Nb5B6 (Cmmm) by r2SCAN → thermal pressure coefficient along the a axis at 300 K 3.9 MPa/K, ∂Pb/∂T at constant strain at 300 K 4.5 MPa/K, thermal pressure slope ∂Pth/∂T along c at 300 K 4.4 MPa/K
Ti5Ge3O (P63/mcm) by r2SCAN → thermal pressure coefficient along the a axis at 300 K 4.3 MPa/K, ∂Pb/∂T at constant strain at 300 K 4.3 MPa/K, thermal pressure slope ∂Pth/∂T along c at 300 K 5.5 MPa/K
Fe2MnAl (I4mm) by r2SCAN → thermal pressure coefficient along the a axis at 300 K 4.9 MPa/K, ∂Pb/∂T at constant strain at 300 K 4.9 MPa/K, thermal pressure slope ∂Pth/∂T along c at 300 K 2.9 MPa/K
pekovite (SrSi2B2O8) by r2SCAN → thermal pressure coefficient along the a axis at 300 K 1.3 MPa/K, ∂Pb/∂T at constant strain at 300 K 1.8 MPa/K, thermal pressure slope ∂Pth/∂T along c at 300 K 1.1 MPa/K
La3Ni2B2N3 (I4/mmm) by r2SCAN → thermal pressure coefficient along the a axis at 300 K 4.1 MPa/K, ∂Pb/∂T at constant strain at 300 K 4.1 MPa/K, thermal pressure slope ∂Pth/∂T along c at 300 K 5.3 MPa/K
YMn2Ge2 (I4/mmm) by r2SCAN → thermal pressure coefficient along the a axis at 300 K 3.3 MPa/K, ∂Pb/∂T at constant strain at 300 K 3.3 MPa/K, thermal pressure slope ∂Pth/∂T along c at 300 K 3.5 MPa/K
ordered PbZr0.5Ti0.5O3 (P4mm) by r2SCAN → thermal pressure coefficient along the a axis at 300 K 3.2 MPa/K, ∂Pb/∂T at constant strain at 300 K 3.2 MPa/K, thermal pressure slope ∂Pth/∂T along c at 300 K 0.41 MPa/K
LaNiSn2 (Cmcm) by r2SCAN → thermal pressure coefficient along the a axis at 300 K 2.8 MPa/K, ∂Pb/∂T at constant strain at 300 K 3.1 MPa/K, thermal pressure slope ∂Pth/∂T along c at 300 K 2.9 MPa/K
Ta5Ge3 (I4/mcm) by r2SCAN → thermal pressure coefficient along the a axis at 300 K 4.2 MPa/K, ∂Pb/∂T at constant strain at 300 K 4.2 MPa/K, thermal pressure slope ∂Pth/∂T along c at 300 K 5.3 MPa/K
BaCr2O4 (Pmmn) by r²SCAN+U → thermal pressure coefficient along the a axis at 300 K 2.1 MPa/K, ∂Pb/∂T at constant strain at 300 K 2.9 MPa/K, thermal pressure slope ∂Pth/∂T along c at 300 K 2.5 MPa/K
Ta3W (Immm) by r2SCAN → thermal pressure coefficient along the a axis at 300 K 3.6 MPa/K, ∂Pb/∂T at constant strain at 300 K 3.6 MPa/K, thermal pressure slope ∂Pth/∂T along c at 300 K 3.8 MPa/K
Cr2AlC (chromium aluminum carbide) (R3m) by r2SCAN → thermal pressure coefficient along the a axis at 300 K 4.4 MPa/K, ∂Pb/∂T at constant strain at 300 K 4.4 MPa/K, thermal pressure slope ∂Pth/∂T along c at 300 K 4.5 MPa/K